Simulation summary

[HSE06] Cd2Hg2Se3Te in P3m1, As substituting for Se (next to 1 Cd and 3 Hg), 1 in 12: computed largest spacing between adjacent energy levels near the Fermi level = 0.233 eV, computed energy gap between occupied and unoccupied states = 0.000 eV
[r2SCAN] Cs₂PdH₂ in Pnnm: computed largest spacing between adjacent energy levels near the Fermi level = 2.065 eV, computed energy gap between occupied and unoccupied states = 2.065 eV
[HSE06] Pb₄Se₃Te in Imm2, (1 0 0)-oriented surface, 12.4 Å film: electron affinity (EA) = 3.5 eV
[r2SCAN+SOC] Li2UN2 in P-3m1, (11-20) surface, 5.2 Å film (remark: doubtful: it includes the strain energy of another functional's geometry): E_surf = 1.3 J m⁻²
[AM05] LaNiAl₄Ge₂ in R-3m, V(Ge)⁰, 32-atom cell, from the pure elements (remark: doubtful: it includes the strain energy of another functional's geometry): formation enthalpy = 2.2 eV
[LDA] Pb₃SnS₄ in R-3m, (10-10)-oriented surface, 6.0 Å film: electron affinity (EA) = 4.5 eV
[PBEsol] InScO₃ in R3m, (11-20)-oriented surface, 6.8 Å film: E_surf = 1.0 J m⁻²
[r2SCAN+rVV10] NbAu₂ in P6/mmm, Ni(Au), 1 in 18: N(E) within ~0.4 eV of E_F = 0.319 states/eV per atom